Calculated properties

- Cl6I2Sn [P-1, No. 2], element: Sn: r²SCAN, calibrated isomer shift of ¹¹⁹Sn 0.96 mm/s